Calculated properties

Task: estimate the r²SCAN result for the (211) surface of FeAl [Pm-3m] (16.2 Å slab, relaxed in the 1×1 cell, a cut that shares one atomic plane's atoms between the two sides, with Al outermost on one side and Fe on the other, on the side cut with Al outermost, for the Fe atom 1.19 Å below the outermost atom) (remark: a lower, probably false magnetic state was set aside).
Answer: outward displacement from the bulk site -0.08 Å, lateral displacement from the bulk site 0.29 Å, Bader charge -2.45 e and shortest Fe-Al distance 2.32 Å